Calculated properties

Calculations on an In atom (bonded to 6 O; 2.94 Å from the defect) at interstitial H (charge -1; as a hydroxyl; nearest metals In at 2.5 Å, In at 2.6 Å, In at 2.8 Å, In at 2.9 Å and In at 3.3 Å) in glassy In2O3 with HSE06 on r2SCAN geometries (remark: such values missed their lab check, which had only other elements; a learned potential made the glass; it may ionize in a larger cell; metals trap two of the electrons, and in HSE06 such forms are almost never as stable as charge +1; the sign means little, as η is near 1) yield a ¹¹⁵In quadrupolar coupling constant C_Q of 199 MHz.
With optB88-vdW//rev-vdW-DF2, we obtain for the reaction SiH2Cl2* → SiH2Cl* + Cl* on Si-terminated CoSi2(111) precovered with 2.7 Me-amd per nm² (1.49 nm² cell, Me-amd: N,N'-dimethylacetamidinate) (remark: the same calculation in rev-vdW-DF2 missed its lab check on clean surfaces' barriers; the layer has a lower arrangement that the search missed; the barrier may be too low, as DFT didn't follow the whole path) an activation energy from the adsorbed reactant of 0.20 eV.
Calculations on Pd on Hf's site in monoclinic HfO2 [P21/c] (charge -1, spin 1/2, about C1 symmetry, nucleus: O with 3 Hf at 2.07 to 2.18 Å and 1 Pd at 2.24 Å, 2.24 Å from the atom with the most spin) with DD-PBE0 on HSE06 geometries yield a ¹⁷O A_iso of -71.8 MHz, an anisotropic ¹⁷O hyperfine coupling constant b (A∥ = a + 2b) of -16.3 MHz, a ¹⁷O C_Q of -2.06 MHz and an atomic spin population (Voronoi partitioning) of 0.103 electrons.
Calculations on the reaction H2O* → OH* + H* on Mo(110) precovered with 2.9 (CH3)3CN per nm² (1.75 nm² cell) with harmonic transition-state theory on r2SCAN+rVV10//rev-vdW-DF2 (remark: the same calculation in rev-vdW-DF2 missed its lab check on clean surfaces' barriers; any barrier to entering the layer is left out) yield a log10(s_r) at 300 °C, with s_r the reactive sticking coefficient without blocking by the layer of -0.2.
Calculations on Ca at the Zn position (Ca_Zn) in cubic ordered ZnSe0.25S0.75 [P-43m, no. 215] (ordered structure, atoms exchanged with the bulk elements) with rev-vdW-DF2 with HSE06 band edges (remark: not checked against measurements) yield a midgap formation energy of -1.50 eV and a stable charge state q at midgap E_F of 0.00 e.
With RPBE-D3(0) on r2SCAN+rVV10 geometries, we obtain for one Cl atom on free-standing monolayer h-BN with a six-atom hole (one ring) whose 6 rim atoms each carry one H (where it lands) a net spin magnetic moment μ_s of 1 Bohr magnetons.
With r2SCAN, we obtain for Pnma NiSi(010) ∥ TaN(0001) (WC-type, Ta-terminated) coincidence interface with As on an Si site (solute coverage 1 atom per 1.42 nm², 5:19 coincidence cell, 7.4° rotation, TaN strained 3.5% and -3%) (remark: not checked against measurements; an idealized interface, with no sites tried inside the TaN) an energy change on moving the solute from a substitutional site in bulk NiSi to the most stable segregation site of -0.29 eV.
With LC-ωPBE-D3(BJ)/SMD//B3LYP-D4, we obtain for the aqueous cleavage of the Si-N bond of SiF3-N(SiH3)2 (a cluster model of silicon nitride) by H3PO4 (4 further explicit waters, etchant at 1 mol/L, associative path) (remark: this method missed its lab check) a Gibbs free energy change from the separated reactants to the product complex at 25 °C of -16.1 kJ/mol.
Calculations on the etch step XeF2(g) → F (on 1 Si) + XeF (on 1 Ge) (XeF2 breaking its Xe-F bond) on Si0.5Ge0.5(100)-p(2×2) buckled-dimer surface, no adsorbates (supercell cross-section 1.22 nm²) with HSE06-D3(BJ)//r2SCAN+rVV10 (remark: not checked against measurements; one random arrangement of the alloy) yield a relative energy of the product (separated reactants = 0) of -4.17 eV.
With r2SCAN, we obtain for an O atom (bonded to 1 In and 2 Ga; to 2 In and 2 Ga without the defect; 3.28 Å from the defect) at an O vacancy (charge +2; the missing O was bonded to 2 In and 1 Ga; nearest metals Ga at 2.0 Å, In at 2.5 Å, In at 3.0 Å, In at 3.2 Å and Ga at 3.4 Å) in amorphous In-Ga oxide (In:Ga = 3:1) (remark: such values missed their lab check; a learned potential made the glass; includes a lasting rearrangement of the glass) a ¹⁷O quadrupolar coupling constant C_Q of 2.40 MHz and a quadrupole asymmetry parameter η of 0.52.
Calculations on an O atom (neighbours Ga at 1.95 Å (which has 5 O), Zn at 2.11 Å (3 O), In at 2.34 Å (5 O), In at 2.36 Å (6 O), In at 2.46 Å (5 O); 2.1 Å from the defect) at an O vacancy (charge 0; the missing O was bonded to 2 In and 1 Zn; nearest metals Zn at 1.3 Å, In at 2.1 Å, In at 2.2 Å, Ga at 2.9 Å and Ga at 3.0 Å) in amorphous InGaZnO_x (In/Ga/Zn molar ratio 2/1/3) (spectrum broadened by 1 eV, photon energies calibrated using the experimental ZnO peak) with r2SCAN with a full core hole (remark: not checked against measurements; a learned potential made the glass) yield a X-ray absorption cross-section σ at O K-edge peak 1 of 3 of 1.06 Mb, an O K-edge XANES peak height (absolute cross section, 2nd of 3 peaks) of 0.74 Mb and an O K-edge XAS peak height (absolute cross section, 3rd of 3 peaks) of 0.48 Mb.
Calculations on Cl at the Te position paired with Na at the Cd position (Cl_Te–Na_Cd) in CdTe (charge 0, C3v symmetry, local vibrational mode: the 2nd highest of 2, 2-fold degenerate) with r2SCAN (remark: the cell may be too small; may lie within the host's longitudinal optical band) yield a fraction of the mode's kinetic energy localized on the defect's Na atom of 0.52, a squared amplitude of the normalized mass-weighted eigenvector on a Te atom 3.04 Å from the defect Na, largest of 3 such values of 0.05, a kinetic energy fraction of the mode localized on the 2nd largest contributor of the 3 Te neighbors at 3.04 Å from the defect Na of 0.05, a 3rd largest fractional contribution to the mode kinetic energy among the 3 Te neighbors 3.04 Å away from the Na of the defect of 0.05, a kinetic energy fraction of the mode localized on a Cd neighbor at 2.89 Å from the defect Cl of 0.03 and a kinetic energy fraction of the mode localized on a Cd neighbor at 2.88 Å from the defect Cl of 0.03.
With RPBE, we obtain for an isolated O adatom on Mg(0001) (remark: not checked against measurements) an energy of adsorption from the free atom (negative for stable adsorption) of -6.947 eV.
Calculations on missing O atom near the interface of amorphous La2O3 with amorphous SiO2 (1.5 Å from interface 2 in a-La2O3, coordinated by 4 La) with HSE06 (remark: one site in one model; the glass itself may hold the carrier; a lower electronic state wasn't relaxed; the defect moves or rebonds away from this site; not converged with the cell's size; this method missed its lab check; includes rebonding) yield a vertical transition level relative to the a-La2O3 valence band maximum, q = -1 → 0 of 3.12 eV and a configuration-coordinate difference ΔQ between the 0 and -1 charge states of 8.3 amu^½ Å.
Calculations on the aqueous reaction SiH2F(SiH3) + NH2OH → SiH2F(ONH2) + SiH4 (undissociated molecules at 1 mol/L in pure water, no explicit solvent) with DLPNO-CCSD(T)/CBS//B3LYP-D4 plus ωB97M-V/SMD solvation (remark: checked against only a few measurements) yield a reaction free energy at 25 °C of -104.2 kJ/mol.
With r2SCAN, we obtain for a Ga atom (bonded to 4 O; 2.44 Å from the defect) at interstitial H (charge -1; as a hydroxyl; nearest metals Ga at 2.4 Å, In at 2.8 Å, In at 3.0 Å, In at 3.2 Å and Ga at 3.2 Å) in amorphous InGaZnO_x (In/Ga/Zn molar ratio 3/2/1) (remark: such values missed their lab check; a learned potential made the glass; it may ionize in a larger cell; metals trap two of the electrons, and in HSE06 such forms are almost never as stable as charge +1; includes a lasting rearrangement of the glass) a C_Q (e²qQ/h) of ⁷¹Ga of 21.8 MHz and a quadrupole asymmetry parameter η of 0.59.
Calculations on a Ga atom (with a share of the trapped electrons; neighbours O at 1.87, 2.02 and 2.03 Å; nearest metal Zn at 2.43 Å; 2.48 Å from the defect) at interstitial H (charge -1; as a hydroxyl; nearest metals Ga at 2.5 Å, Zn at 2.5 Å, Zn at 2.6 Å, Ga at 2.7 Å and In at 2.9 Å) in amorphous InGaZnO_x (In/Ga/Zn molar ratio 1/3/2) with LAK on r2SCAN geometries (remark: such values missed their lab check; a learned potential made the glass; metals trap two of the electrons, and in HSE06 such forms are almost never as stable as charge +1; includes a lasting rearrangement of the glass) yield a C_Q (e²qQ/h) of ⁷¹Ga of -43.0 MHz and a quadrupole asymmetry parameter η of 0.08.
With rev-vdW-DF2//r2SCAN+rVV10, we obtain for the ligand transfer F* + SnCl4 → Cl* + SnFCl3, which hands Cl to a top In atom (originally bonded to 6 F) on InF3(01-12) (1.17 nm² cell) (remark: r2SCAN+rVV10 missed its lab check on barriers; a higher saddle may lie on the way; a lower path may exist; a more strongly bound state lies off this path; the barrier may be largely the molecule's release from another site; the saddle may be that of another motion) a highest overall barrier between any state and a later state, with the desorption step counted of 1.18 eV.
With r2SCAN, we obtain for an O atom (bonded to 3 In and 1 Zn; 3.17 Å from the defect) at interstitial H (charge -1; as H on metal; nearest metals In at 1.9 Å, In at 1.9 Å, In at 3.2 Å, In at 3.2 Å and In at 3.5 Å) in amorphous In-Zn oxide (In:Zn = 5:1) (remark: not checked against measurements; a learned potential made the glass; usually not the lowest form at this charge; includes a lasting rearrangement of the glass; without the cell's charged background, about 0.2 eV higher per unit of positive charge; with the core hole its sign may differ) an O 1s binding energy shift without final-state effects, relative to the O average in the defect-free film of -0.14 eV and an initial-state chemical shift of the O 1s XPS binding energy from the same atom's defect-free value of -0.02 eV.
Calculations on N on O's site in monoclinic ZrO2 [P21/c] (on the O site with 3 Zr neighbours at a mean 2.09 Å, net spin 1 μB at charge +2 and 0 μB at charge +1, in a metastable form at charge +1) with r2SCAN (remark: it has rearranged away from the named sites; one charge is never the lowest (negative U); such values missed their lab check) yield a relaxation energy in charge state +2, from the equilibrium geometry of charge state +1 of 1.53 eV, a Huang–Rhys factor S for relaxation in charge state +2 from the geometry of charge state +1 of 53, an effective phonon energy at charge +2, +2/+1 configuration coordinate of 25 meV, a relaxation energy in charge state +1, from the equilibrium geometry of charge state +2 of 1.24 eV, a Huang–Rhys factor S for relaxation in charge state +1 from the geometry of charge state +2 of 36 and an effective phonon energy at charge +1, +2/+1 configuration coordinate of 30 meV.
Calculations on the etch step Cl2(g) → Cl (held as an anion, near the surface but with no covalent bond to it) + Cl (on its neighbour Si), with the surface's Si-Si parted (the first reaction of Cl2 near the Si-Si back bond of (*Si)2(*SiH)SiCl) on H-terminated Si(100)-(2×1), one H per dimer atom (1.18 nm^2 surface supercell) with HSE06-D3(BJ)//r2SCAN+rVV10 (remark: not checked against measurements; a structure isn't fully relaxed) yield an E_ads of the reactant prior to reaction (more negative = stronger binding) of -0.30 eV and an energy of reaction, separated reactants to product of -0.41 eV.
With HISS, we obtain for N on O's site near the interface of amorphous SiO2 on amorphous InGaZnO4 (6.5 Å into the amorphous InGaZnO4 from interface 1) (remark: one site in one model; a metastable level in HSE06; the glass itself may hold the carrier; includes a wider rearrangement of the stack; its depth differs with its charge; the same calculation in HSE06 missed its lab check) a (+2/+1) charge transition level above the VBM of amorphous InGaZnO4 of 3.09 eV.
With transition-state theory on HSE06-D3(BJ)//r2SCAN+rVV10 with a CCSD(T) cluster correction, we obtain for the etch step (*O)2SiF2 + HF(g) → (*O)SiF3 + *OH (HF breaking the Si-O back bond; once the site has reacted with 1 HF) on α-cristobalite SiO2(101) surface with 4.9 NH2 groups per nm² (supercell cross-section 1.63 nm²) (remark: r2SCAN+rVV10 missed its lab check on barriers; the surface is metastable, as it has a lower form) a common logarithm of the rate in s⁻¹ per empty site for crossing the barrier from the gas at 1 Torr and 25 °C of -14.3, a common logarithm of the rate in s⁻¹ per empty site for crossing the barrier from the gas at 1 Torr and 250 °C of -7.5, a common logarithm of the rate in s⁻¹ per empty site for crossing the barrier from the gas at 1 Torr and 600 °C of -3.7, a log10 of the rate constant in s⁻¹ for reaction from the adsorbed state at 25 °C of -12.9, a log10 of the rate constant in s⁻¹ for reaction from the adsorbed state at 250 °C of -2.2 and a log10 of the rate constant in s⁻¹ for reaction from the adsorbed state at 600 °C of 3.6.
With ωB97M-V/SMD//B3LYP-D4, we obtain for the 1st TS of Ti-O scission in TiO2 wet etching (etchant HF, water solvent, cluster model Ti(OH)F2-OTi(OH)3) (3 further explicit waters, etchant at 1 mol/L, a path on which the metal first binds the new group; at this point: Ti-F forms and H transfer) a Ti-O WBO (bond to leaving group) of 0.52, an IAO charge on the central Ti atom of 1.44 e, a partial charge on the leaving oxygen from intrinsic atomic orbital analysis of -0.65 e and a Ti-F Wiberg bond order (forming bond) of 0.15.
With rev-vdW-DF2, we obtain for the band of the antisymmetric Ti-N stretch of N bonded to Hf and five Ti (one mode per cell) at the reacting site after the step HfCl4 → HfCl3* + Cl* on TiN(100), clean surface (supercell cross-section 1.2 nm²) (remark: such values missed their lab check in r2SCAN+rVV10; the product may have lower forms) a harmonic frequency of 483 cm⁻¹.
Calculations on wurtzite AlN with Be on 12.5% of the cation sites and Ti on 12.5% of the cation sites (stress-free, one quasi-random Al36Be6Ti6N48 cell, lowest unconstrained path found for polarization reversal in 48 formula units) with PBEsol (remark: not checked against measurements) yield an energy barrier to polarisation reversal, ΔE_b of 66.3 meV per formula unit.
Calculations on one N2 molecule in borosilicate glass with four B to 15 Si (modelled as Si30B8O72) (at one cell's bottleneck, in a ring of 9 Si, 1 B and 10 O atoms, centred 1.98 Å from the nearest atom of the undisturbed glass, closest contact N to B 2.50 Å) with r2SCAN on r2SCAN+rVV10 geometries (remark: not checked against measurements; the glass is a bond-switching model) yield a permeation activation energy E_P (maximum along the most favorable pathway through the glass, measured from the free gas) of 0.94 eV and a diffusion energy barrier ΔE_diff (top of the easiest pathway through the glass, with the lowest-energy site as zero) of 1.04 eV.
Calculations on gaseous GeF4(OMe2) (name: (dimethyl ether)tetrafluorogermanium) with G0W0@ωB97X-D3(BJ)//ωB97X-D3(BJ) (remark: not checked against measurements) yield an E_B of occupied level 14 (numbered from the HOMO, degenerate levels grouped) of 20.2 eV, an E_B of occupied level 15 (numbered from the HOMO, degenerate levels grouped) of 22.8 eV, an E_B of occupied level 16 (numbered from the HOMO, degenerate levels grouped) of 24.8 eV, an E_B of occupied level 17 (numbered from the HOMO, degenerate levels grouped) of 33.6 eV, an E_B of occupied level 18 (numbered from the HOMO, degenerate levels grouped) of 35.9 eV and an E_B of occupied level 19 (numbered from the HOMO, degenerate levels grouped) of 37.0 eV.
Calculations on an O vacancy near the interface of amorphous HfO2 on amorphous SiO2 (model 2) (0.3 Å into the amorphous HfO2 from interface 1, total charge 0, reaction: the O vacancy + H2 → 2 H on its cations) with HISS (remark: one path at one site in one model; the H2 is bound to the site; may include a change elsewhere in the stack; not checked against measurements) yield an E_TS − E(site⁰) − E(H2, gas) of 0.98 eV and an energy of the reaction-path end point relative to the neutral site and H2 at infinite separation of -0.58 eV.
With LAK on r2SCAN geometries, we obtain for an O atom (bonded to 2 Ga and 1 Zn; 2.48 Å from the defect) at an O vacancy holding two H (charge 0; as two H on metals; the missing O was bonded to 2 Ga and 1 Zn; nearest metals Ga at 1.7 Å, Ga at 1.9 Å, Zn at 2.0 Å, Zn at 3.0 Å and Ga at 3.1 Å) in non-crystalline Ga-Zn oxide of metal composition Ga:Zn = 2:1 (remark: such values missed their lab check; a learned potential made the glass) a ¹⁷O quadrupolar coupling constant C_Q of 5.07 MHz.
Calculations on the reaction MoCl4* + Si* → MoCl3* + SiCl* on Mo/Si-terminated tetragonal MoSi2(110) with RPBE//rev-vdW-DF2 yield an E_TS − E_IS, with the reactants adsorbed separately as the initial state of 1.12 eV.
With r2SCAN on HSE06 geometries, we obtain for Sr at the Hf position paired with a H interstitial defect (Sr_Hf–H_i) in ordered Hf0.5Zr0.5O2 [Pc, no. 7] (polar orthorhombic phase, Hf and Zr in alternate (001) planes, charge 0, spin 1/2, about C1 symmetry, nucleus: Zr with 7 O at 2.02 to 2.29 Å, 4.02 Å from the atom with the most spin) (remark: this charge is never the stable one) a ⁹¹Zr nuclear quadrupole coupling constant (NQCC) of 24.4 MHz and an atomic spin population (Voronoi partitioning) of 0.009 electrons.